First-principles data

Compound & System & Theory & Remark & Result \\
\hline
W(CO)6 adsorbed on Si(110), with one H on each top Si atom & coverage 0.80 per nm², intact & r²SCAN+rVV10 & not checked against measurements & adsorption energy (negative if bound) -0.34 eV \\
tantalum(V) dimethylamide adsorbed on the bare (0001) surface of Ti & coverage 0.84 per nm², intact & vdW-DF2 & the same calculation in r2SCAN+rVV10 missed its lab check; partly dissociated, with a bond stretched by over 18%; at best metastable, as a reacted form is lower in r2SCAN+rVV10 & adsorption energy (negative if bound) -0.87 eV \\
atomic N adsorbed on bare rutile GeO2(110) & coverage 0.93 per nm² & rev-vdW-DF2//r²SCAN+rVV10 & not checked against measurements; depends on the slab's thickness & adsorption energy (negative if bound) -1.48 eV; adsorption energy E_ads, with ½ E(N2) as the adsorbate reference 3.68 eV \\
ZnEt2 adsorbed on diamond(111), with one H on each top C atom & coverage 1.14 per nm², intact & r²SCAN+rVV10 & not checked against measurements & adsorption energy (negative if bound) -0.49 eV \\
F adatom on Al-terminated Al3Ta(110) at an F precoverage of 17.2 nm⁻² & 1.4 nm² cell & r²SCAN+rVV10//rev-vdW-DF2 & the same calculation in rev-vdW-DF2 missed its lab check on clean surfaces; the surface itself rearranges; the layer rearranges into a lower form than its reference; the layer has a lower arrangement that the search missed; may include a further rebuilding of the surface; the layer is metastable & adsorption energy E_ads (negative = bound) -4.64 eV; ΔΔE_ads vs. clean surface (positive = weaker binding) 0.79 eV \\
N2O adsorbed on Ru(0001) precovered with 1.3 dmbd per nm² & 1.59 nm² cell, dmbd: 2,3-dimethylbutadiene & optB88-vdW//rev-vdW-DF2 & the same calculation in rev-vdW-DF2 missed its lab check on clean surfaces & adsorption energy E_ads (negative = bound) -1.28 eV \\
pyridine adsorbed on Ge(110), with one H on each top Ge atom & coverage 0.74 per nm², intact & ωB97M-V//r²SCAN+rVV10 & not checked against measurements & adsorption energy (negative if bound) -0.43 eV \\
CoCp(CO)2 adsorbed on bare wurtzite ZnO(10-10) & coverage 0.75 per nm², intact & r²SCAN+rVV10 & not checked against measurements & adsorption energy (negative if bound) -2.04 eV \\
OH/GaN(10-10)-(NH2,H) with one NH2 on every top Ga and one H on every top N & coverage 1.01 per nm², intact & HSE06-D3//r²SCAN+rVV10 & not checked against measurements; at best metastable, as a reacted form is lower in r2SCAN+rVV10 & adsorption energy (negative if bound) -0.67 eV \\
NO* on hfac-precovered Rh(111) (1.3 hfac/nm²) & 1.57 nm² cell, hfac: hexafluoroacetylacetonate & optB88-vdW//rev-vdW-DF2 & the same calculation in rev-vdW-DF2 missed its lab check on clean surfaces & adsorption energy E_ads (negative = bound) -2.59 eV \\
IrCl3 adsorbed on Si-terminated IrSi(011) (axes b < a < c) precovered with 7.6 Cl per nm² & 1.57 nm² cell & r²SCAN+rVV10//rev-vdW-DF2 & the same calculation in rev-vdW-DF2 missed its lab check on clean surfaces; the layer rearranges into a higher form than its reference, and a lower one may exist; an adsorbed state may be short-lived & adsorption energy E_ads (negative = bound) -2.53 eV \\
PH3 adsorbed on Al/Cu-terminated θ-CuAl2(101) & - & rev-vdW-DF2 & this method missed its lab check & adsorption energy E_ads (negative = bound) -0.60 eV \\
CH2CNH adsorbed on Al/Cu-terminated η2-CuAl(001) (axes b < c < a) & - & RPBE//rev-vdW-DF2 & the same calculation in rev-vdW-DF2 missed its lab check & adsorption energy E_ads (negative = bound) -2.01 eV; formation energy (gas-phase references: CH4, NH3, H2) 2.41 eV \\
PH3/α-cristobalite SiO2(101) with 4.9 Cl nm⁻² & coverage 0.61 per nm², intact & RPBE-D3//r²SCAN+rVV10 & not checked against measurements & adsorption energy (negative if bound) -0.18 eV \\
HNMe2 adsorbed on fluorinated α-Al2O3(0001), with 5.1 terminal F and 5.1 bridging F per nm² & coverage 0.73 per nm², intact & r²SCAN+rVV10 & not checked against measurements; a bond of the surface opens & adsorption energy (negative if bound) -1.95 eV \\
CH3 adsorbed on Ru/Si-terminated CsCl-type RuSi(110) precovered with 8.2 CH3 per nm² & 0.97 nm² cell & optB88-vdW//rev-vdW-DF2 & the same calculation in rev-vdW-DF2 missed its lab check on clean surfaces; the surface itself rearranges; the layer rearranges into a higher form than its reference, and a lower one may exist & adsorption energy E_ads (negative = bound) -0.94 eV; ΔΔE_ads vs. clean surface (positive = weaker binding) 0.86 eV \\